AuAg2SiSe4 (100) surface (space group I-42m), d_slab = 11.5 Å by hybrid DFT (HSE06) => theoretical band gap Eg 0.32 eV
BaAg2GeS4 (space group I-42m) by DFT (r2SCAN) => heat of formation -0.94 eV/atom
α-Cr5Al8, Si replacing Al (next to 9 Al and 3 Cr), on 1 of 16 sublattice sites by PBEsol+DMFT => maximum PM-phase persistent d-shell moment 1.916 μB, largest instantaneous d-shell moment m_inst 2.717 μB
YCu6Ga6 (space group C2/m) by hybrid DFT (HSE06) => D(E) averaged from about 0.4 eV below to about 0.4 eV above EF 0.205 states/eV per atom